Computed values

crystal  symmetry  system  method  remark  result
alpha-quartz SiO2  No. 154  Fe substitutional on Si (Fe_Si), net spin 4 μB at charge 0 and 5 μB at charge -1, in a metastable form at charge -1  DD-r²SCAN  -  acceptor ionization energy (0/−1) 2.99 eV; Ec − ε(0/−1) 7.59 eV
V-for-W substitution in 2% biaxially tensile-strained freestanding monolayer 2H-WSe2  -  -  r²SCAN+rVV10  such values missed their lab check  acceptor ionization energy (0/−1) 0.55 eV; Ec − ε(0/−1) 0.90 eV; (0/-1) transition level referenced to vacuum -4.88 eV
O2 Zr1  No. 29  interstitial P atom (P_i)  G0W0 from r²SCAN + r²SCAN relaxation energies  a lower state may be missing; the guest may have taken a host atom's site; the host's gap may be too narrow; not converged with the cell's size; not checked against measurements  ε(+1/−3) − Ev 3.85 eV
alpha-Si3N4  -  interstitial Cr atom (Cr_i)  r²SCAN with HSE06 band edges  a lower state may be missing; less sure for a partly filled d or f shell; a charge may not be stable; the host's gap may be too narrow  ε(−1/−2) − Ev 5.50 eV; Ec − ε(−1/−2) 0.64 eV; ε(−2/−3) − Ev 5.59 eV; Ec − ε(−2/−3) 0.54 eV
α-AlF3  R-3c  interstitial Ru  DD-RSH-CAM  a lower state may be missing; less sure for a partly filled d or f shell; an unsure finite-size correction; the carriers may be the host's own; a charge may not be stable; the host's gap may be too wide; the guest may have taken a host atom's site; this method missed its lab check  ε(+5/+4) − Ev 0.96 eV; Ec − ε(+5/+4) 14.56 eV
C  No. 227  substitutional In dopant (In_C), in its lowest form at each charge  DD-r²SCAN  -  acceptor ionization energy (0/−1) 1.80 eV; shift per unit pressure of the (0/-1) defect level measured from the valence band edge, ET − EV 2 meV/GPa; pressure coefficient of the (0/-1) transition level relative to the conduction band, as depth below the CBM 3 meV/GPa
2H-WS2  No. 194  Sb substitutional on S (Sb_S)  r²SCAN+rVV10 with HSE06 band edges + a hydrogenic model with r²SCAN's band mass  this method missed its lab check  acceptor ionization energy (0/−1) 0.09 eV; Ec − ε(0/−1) 1.49 eV
beta-Ga2O3  No. 12  interstitial As atom (As_i)  DD-RSH-CAM  a lower state may be missing; an unsure finite-size correction; the host's gap may be too wide; this method missed its lab check  ε(+5/+3) − Ev 3.17 eV; Ec − ε(+5/+3) 2.58 eV
tetragonal BaTiO3  P4mm  Y on Ti's site  r²SCAN with HSE06 band edges + a polaron self-interaction correction  the perfect host is probably unstable at 0 K; less sure for a partly filled d or f shell; the host's gap is unsure; this method missed its lab check  acceptor ionization energy (0/−1) 0.35 eV; Ec − ε(0/−1) 2.96 eV
F on S's site beside a vacancy of S across the layer in free-standing monolayer 2H-MoS2  -  -  dielectric-dependent range-separated hybrid r²SCAN  such values missed their lab check  ε(+1/0) − Ev 1.10 eV; donor ionization energy (+1/0) 1.65 eV; (+1/0) transition level referenced to vacuum -5.56 eV; acceptor ionization energy (0/−1) 2.18 eV; Ec − ε(0/−1) 0.57 eV; (0/-1) transition level referenced to vacuum -4.48 eV
anatase TiO2  I41/amd  Ce on Ti's site  r²SCAN with HSE06 band edges  less sure for a partly filled d or f shell; the carriers may be the host's own; a charge may not be stable; the host's gap is unsure; not checked against measurements  ε(+3/+2) − Ev 0.66 eV; Ec − ε(+3/+2) 2.97 eV; ε(+2/0) − Ev 0.82 eV; Ec − ε(+2/0) 2.81 eV
monoclinic HfO2  P21/c  F on O's site, on the 4e site with 3 Hf + 1 O neighbours at a mean 2.19 Å  hybrid DFT (HSE06)  a charge may not be stable; the host's gap may be too narrow; this method missed its lab check  ε(+1/0) − Ev 5.50 eV; donor ionization energy (+1/0) 0.18 eV; acceptor ionization energy (0/−1) 5.63 eV; Ec − ε(0/−1) 0.06 eV
wurtzite AlN  -  complex of an O substitutional on N and a B substitutional on Al (O_N–B_Al), in its lowest form at each charge  DFT (r2SCAN)  not checked against measurements  acceptor ionization energy (0/−1) 4.55 eV; shift per unit pressure of the (0/-1) defect level measured from the valence band edge, ET − EV 16 meV/GPa; pressure coefficient of the (0/-1) transition level relative to the conduction band, as depth below the CBM 26 meV/GPa
4H-SiC  -  complex of a P substitutional on C and a B substitutional on C (P_C–B_C), in its lowest form at each charge  DFT (r2SCAN)  its two charges lie on unlike sites or axes; not checked against measurements  ε(+1/0) − Ev 0.24 eV; shift per unit pressure of the (+1/0) defect level measured from the valence band edge, ET − EV 4 meV/GPa; pressure coefficient of the (+1/0) transition level relative to the conduction band, as depth below the CBM -2 meV/GPa
alpha-TeO2  -  Cr substitutional on Te (Cr_Te)  DD-RSH-CAM  less sure for a partly filled d or f shell; a charge may not be stable; the host's gap may be too wide; this method missed its lab check  ε(+2/+1) − Ev 0.22 eV; Ec − ε(+2/+1) 4.71 eV; ε(+1/0) − Ev 0.43 eV; donor ionization energy (+1/0) 4.50 eV
substitutional Ag on the Pd site in a freestanding pentagonal PdSe2 monolayer  -  -  dielectric-dependent range-separated hybrid r²SCAN  such values missed their lab check  ε(+1/0) − Ev 0.69 eV; donor ionization energy (+1/0) 2.11 eV; (+1/0) transition level referenced to vacuum -5.61 eV; acceptor ionization energy (0/−1) 2.07 eV; Ec − ε(0/−1) 0.73 eV; (0/-1) transition level referenced to vacuum -4.23 eV
wurtzite BeO  No. 186  B substitutional on Be (B_Be), in its lowest form at each charge  DFT (r2SCAN)  not checked against measurements  ε(−1/−3) − Ev 7.62 eV; shift per unit pressure of the (-1/-3) defect level measured from the valence band edge, ET − EV 47 meV/GPa; pressure coefficient of the (-1/-3) transition level relative to the conduction band, as depth below the CBM 3 meV/GPa
an adatom of Pd on free-standing monolayer 1T-SnS2  -  -  r²SCAN+rVV10  such values missed their lab check  ε(+2/+1) − Ev -0.09 eV; Ec − ε(+2/+1) 2.04 eV; (+2/+1) transition level referenced to vacuum -7.20 eV; ε(+1/0) − Ev 0.60 eV; donor ionization energy (+1/0) 1.35 eV; (+1/0) transition level referenced to vacuum -6.51 eV
argutite (GeO2)  -  Mo substitutional on Ge (Mo_Ge)  DD-RSH-CAM  less sure for a partly filled d or f shell; the host's gap may be too wide  ε(+2/+1) − Ev 1.42 eV; Ec − ε(+2/+1) 3.81 eV; ε(+1/0) − Ev 3.08 eV; donor ionization energy (+1/0) 2.15 eV; acceptor ionization energy (0/−1) 4.40 eV; Ec − ε(0/−1) 0.83 eV
GeSi3  P-4m2  Pt on Ge's site, an ordered alloy  DD-RSH-CAM  spin-orbit coupling matters here, and is left out; less sure for a partly filled d or f shell; a charge may not be stable; this method missed its lab check  acceptor ionization energy (0/−1) 0.85 eV; Ec − ε(0/−1) 0.04 eV
one Cu atom inserted into a silicon-rich a-SiN:H network containing 13% hydrogen  -  mean over cells' lowest sites  DFT (r2SCAN)  not checked against measurements; the glass is a bond-switching model; the guest binds to a flaw of the glass in some cells  ε(+1/−1) − Ev 1.35 eV
hexagonal La2O3  No. 164  Cd substitutional on La (Cd_La)  DD-RSH-CAM  r2SCAN misplaces the host's 4f levels; the host's gap may be too wide; this method missed its lab check  ε(+1/−1) − Ev 2.06 eV; Ec − ε(+1/−1) 4.22 eV; ε(−1/−3) − Ev 4.99 eV; Ec − ε(−1/−3) 1.29 eV
ordered In0.125Al0.875N  No. 8  interstitial Co atom (Co_i), an ordered alloy  r²SCAN with HSE06 band edges  a lower state may be missing; less sure for a partly filled d or f shell; an unsure finite-size correction; the host's gap may be too narrow  ε(+3/+2) − Ev 0.97 eV; Ec − ε(+3/+2) 3.56 eV
ordered Hf0.5Zr0.5O2  No. 2  Ga substitutional on Zr (Ga_Zr), an ordered alloy  r²SCAN with HSE06 band edges  a charge may not be stable; the carriers may be the host's own; the host's gap may be too narrow; the carriers probably lie mostly on the host's atoms; this method missed its lab check  ε(−1/−2) − Ev 5.25 eV; Ec − ε(−1/−2) 0.12 eV